Calculated properties

ZrGe3O8 (C222), -1% biaxial strain in the (100) plane by DFT (PBE) => volume 12.0 Å³/atom
Co4GeSi3 (No. 146), at 3 GPa by HSEsol => theoretical band gap 0.00 eV
rutile TiO2 (No. 136), shear strain of +1.5% between the [001] and [100] directions by DFT (PBEsol) => mean electronic relative permittivity 7.963, long-wavelength refractive index (mean over directions) 2.822; vs measured: unstrained TiO2 (rutile, P42/mnm): electronic permittivity = 7, refractive index = 2.7 (pigment)
BaSrPb2O6 (No. 44) by mBJ => theoretical band gap 0.52 eV